First-principles data

Compound  Space group  System  Method  Remark  Result
PdAl  P213, #198  molybdenum-for-aluminum substitution, 1 of 16 replaced  DFT-PBEsol  -  lattice constant a 4.864 Å; mean distance from the doped site to its 7 nearest neighbours 2.651 Å; change in volume per atom 0.842 %
VMnFeAl  F-43m  -  DFT (r2SCAN)  doubtful  lattice constant a 5.732 Å; density 6.656 g/cm³; mean distance to the nearest neighbour 2.482 Å; shortest distance between two atoms 2.482 Å
two-layer pseudowollastonite (monocalcium silicate)  C2/c, #15  barium-for-calcium substitution (site 2 of 2), 1 of 6 replaced  DFT (r2SCAN)  -  lattice constant a 11.88 Å; lattice constant b 7.030 Å; lattice constant c 10.69 Å; mean distance from the doped site to its 8 nearest neighbours 2.717 Å; change in volume per atom 5.124 %
ScHfCoCu  F-43m, #216  -  DFT-PBEsol  -  lattice constant a 6.287 Å; density 9.245 g/cm³; mean distance to the nearest neighbour 2.722 Å; mean distance from Co to its 8 nearest neighbours 2.722 Å
Zn4HfSnO8  P2/m, #10  sulfur-for-oxygen substitution (next to 2 Sn and 2 Zn), 1 of 16 replaced  DFT (r2SCAN)  -  lattice constant a 5.278 Å; lattice constant b 3.281 Å; lattice constant c 9.817 Å; mean distance from the doped site to its 4 nearest neighbours 2.352 Å; change in volume per atom 4.464 %
Nb3VTe8  -  Sb substituting for Te (next to 2 Nb and 1 V) in a sheet, 12.5% Sb  DFT (r2SCAN)  not the ground state  lattice constant a 7.368 Å; height between the outermost atoms 3.691 Å; mean distance from the doped site to its 3 nearest neighbours 2.810 Å; change in area per atom -1.552 %
rock-salt PbTe  Fm-3m  S substituting for Te, 1 in 16  DFT (r2SCAN)  -  lattice constant a 6.525 Å; mean distance from the doped site to its 6 nearest neighbours 3.162 Å; change in volume per atom -0.498 %
Sc2AgGa  P4/mmm  Sn substituting for Ga, 1 in 8  DFT (r2SCAN)  -  lattice constant a 3.350 Å; lattice constant c 6.976 Å; mean distance from the doped site to its 8 nearest neighbours 2.994 Å; change in volume per atom 1.340 %